First-principles data

GGA-PBEsol predicts that Mg3Rh2Cu (P4/mmm, #123) has a ΔE_f of -0.32 eV/atom. GGA-PBEsol predicts that Mg6Bi2N (Fm-3m, #225) has a ΔE_f of -0.36 eV/atom. MACE-MPA-0 (machine-learned potential) predicts that Ti2Co3Ir2Pt (C2/m, #12) has a ΔE_f of -0.50 eV/atom. r2SCAN+rVV10 gives a two-dimensional crystal of Zr3VS8 (R-3m, #166) (1L) a ΔE_f of -1.56 eV/atom. MACE-MPA-0 (machine-learned potential) gives TiNb2 (I4/mmm, #139) a ΔE_f of 0.03 eV/atom. r²SCAN predicts that Mg3La3Ir2Au (P-62m) has a ΔE_f of -0.68 eV/atom. MACE-MPA-0 (machine-learned potential) predicts that Sr3Ca3Zn4Ga2 (P3m1, #156) has a ΔE_f of -0.28 eV/atom. vdW-DF2 predicts that Co2PdNi (P-6m2) (remark: doubtful: it includes the strain energy of another functional's geometry) has a ΔE_f of 0.22 eV/atom. GGA-PBEsol gives Sr12Ag3Pt (R-3) a ΔE_f of -0.19 eV/atom. DFT-LDA gives MnRh2Pd6 (C2/m, #12) (remark: not the ground state; doubtful: it includes the strain energy of another functional's geometry) a ΔE_f of 0.05 eV/atom. GGA-PBEsol predicts that NbW3C4 (Fmm2) has a ΔE_f of -0.23 eV/atom. GGA-PBEsol gives Sc3Sn (Pm-3m, #221) a ΔE_f of -0.47 eV/atom. HSE predicts that Pd5CuIn4 (P4/mmm) (remark: doubtful: it includes the strain energy of another functional's geometry) has a ΔE_f of -0.64 eV/atom. TM predicts that Y4AuAl3 (P4/mmm, #123) (remark: doubtful: it includes the strain energy of another functional's geometry) has a ΔE_f of -0.50 eV/atom. rVV10 predicts that a two-dimensional crystal of Ti2Sn3SSe9 (Cm, #8) (1L) has a ΔE_f of -0.49 eV/atom. DFT-LDA predicts that KHI2 (I4/mcm, #140) has a ΔE_f of -1.22 eV/atom. HSE gives TlCuZrSe3 (Cmcm) a ΔE_f of -1.03 eV/atom. GGA-PBEsol gives BaSeAsPO8 (Cm) a ΔE_f of -1.74 eV/atom. WC predicts that VMoTaO6 (P-42_1m, #113) (remark: doubtful: it includes the strain energy of another functional's geometry) has a ΔE_f of -2.55 eV/atom. DFT-LDA gives a two-dimensional crystal of MnGeTe3 (R-3, #148) (1L) (remark: doubtful: it includes the strain energy of another functional's geometry) a ΔE_f of 0.04 eV/atom. BLYP gives La4InTe3 (I4/mmm, #139) (remark: doubtful: it includes the strain energy of another functional's geometry) a ΔE_f of -1.33 eV/atom. r2SCAN+D3(BJ) gives a two-dimensional crystal of Ti2Pt3Se10 (C2/m, #12) (1L) a ΔE_f of -0.67 eV/atom. vdW-DF2 gives Mg2Cd2S3Te (P3m1, #156) (remark: doubtful: it includes the strain energy of another functional's geometry) a ΔE_f of -1.07 eV/atom. GGA-PBEsol predicts that Sc2ZrAl5 (I4/mmm, #139) has a ΔE_f of -0.48 eV/atom. GGA-PBEsol gives TaNb3P4 (Cm, #8) a ΔE_f of -0.84 eV/atom. r²SCAN predicts that MgCdRh8Zn4Ge2 (I4/mmm, #139) has a ΔE_f of -0.51 eV/atom. PET-MAD-S 1.6 (machine-learned potential) gives Cu3AgHg2Sn2Te8 (C2, #5) a ΔE_f of -0.19 eV/atom. PET-OMat-S (machine-learned potential) gives BaSrGeS4 (P2_1/m, #11) a ΔE_f of -1.45 eV/atom. MS-B86bl predicts that Hf6MnAs2 (P-62m, #189) (remark: doubtful: it includes the strain energy of another functional's geometry) has a ΔE_f of -0.61 eV/atom. HSE gives SrAu2In (P63/mmc) (remark: doubtful: it includes the strain energy of another functional's geometry) a ΔE_f of -0.57 eV/atom. r²SCAN gives Cu2Ga2Se3Te (C2) a ΔE_f of -0.50 eV/atom. HSE predicts that KCNSe (P2_1/c, #14) has a ΔE_f of -0.35 eV/atom.